Computed values

crystal  space group  system  theory  calculated widest gap near the Fermi level [eV]  calculated gap between filled and empty levels [eV]
Pt3 S7 Se1 Sn1  Cm  neutral F interstitial defect, 24 atoms per supercell  r²SCAN+D3(BJ)  0.703  0.000